[r2SCAN] orthorhombic cadmium orthostannate (space group Pbam), biaxially strained by +1.2% in the (100) plane: elastic strain energy = 2.725 meV atom⁻¹, avg. in-plane stress (+ = tension) = 2.826 GPa
[PBEsol] tetragonal SnGe4C (space group I-4m2), biaxially strained by +1.5% in the (001) plane: elastic strain energy = 2.768 meV atom⁻¹, avg. in-plane stress (+ = tension) = 1.632 GPa
[PET-OMat-S (machine-learned potential)] Al2PSb (space group R3m), +2.4% biaxial strain in the (0001) plane, other dimensions held: elastic strain energy = 12.44 meV atom⁻¹, avg. in-plane stress (+ = tension) = 3.147 GPa
[rVV10] monoclinic Ga3TeSe2 (space group Cm), biaxially strained by -0.5% in the (001) plane: elastic strain energy = 0.278 meV atom⁻¹, avg. in-plane stress (+ = tension) = -0.325 GPa
[LDA] clausthalite (lead(II) selenide), +4.5% shear deformation between [110] and [001]: elastic strain energy = 2.611 meV atom⁻¹, tangential stress = 0.732 GPa
[PBEsol] orthorhombic ScGa2AlN4 (space group Pmm2), [100] axis strained uniaxially by +1%: elastic strain energy = 0.858 meV atom⁻¹, σ (uniaxial, tension positive) = 2.369 GPa
[r2SCAN] monoclinic Fr6H2BrCl3 (space group Cm), biaxially strained by +3% in the (100) plane: elastic strain energy = 2.801 meV atom⁻¹, avg. in-plane stress (+ = tension) = 0.343 GPa
[PBEsol] monoclinic LaAlTe2 (space group Pm), [001] axis strained uniaxially by -3.6%: elastic strain energy = 12.07 meV atom⁻¹, σ (uniaxial, tension positive) = -3.872 GPa